Formula & System & Functional & Remark & E$_{coads}$ of both molecules before reaction, negative = bound [eV] & Reaction energy from separated reactants to separated products [eV] & Reaction energy at the most stable site found, from separated reactants to separated products [eV] & Product-complex energy relative to the separated reactants (products adsorbed, not yet desorbed) [eV] & Energy change on desorption of both gaseous reaction products [eV] \\
\hline
SiO$_2$(101) surface (α-cristobalite) bearing 4.9 OH/nm² as single silanols & reaction O-SiH(NMe2)2* + H2O + H2O → O-SiH(NMe2)(OH)* + HNMe2 + H2O (co-reactant's ligand exchange; following O-H* + SiH(NMe2)3 → O-SiH(NMe2)2* + HNMe2; the grafted Si is bonded to one O of the surface), 1.63 nm² surface cell & RPBE//r2SCAN+rVV10 & not checked against measurements & -0.64 & -0.34 & -0.77 & -0.56 & 0.21 \\